| Crystal | Case | Method | Pt–C distance (bond broken in the reaction) [Å] | Pt-C Mayer bond order (bond broken by the reaction) | Al–Cl distance (bond broken in the reaction) [Å] | Al-Cl Mayer bond order (bond broken by the reaction) | Pt–Cl separation for the bond created by the reaction [Å] | Mayer bond order (MBO) of the Pt–Cl bond created during the reaction |
|---|---|---|---|---|---|---|---|---|
| transition state of the gas-phase ligand exchange Pt(MeCp)(CH3)3 + Al(CH3)2Cl → Pt(MeCp)(CH3)2Cl + Al(CH3)3 | singlet pathway, elementary step 1 of 2 | ωB97X-D3(BJ) | 2.10 | 0.73 | 2.17 | 0.92 | 2.86 | 0.21 |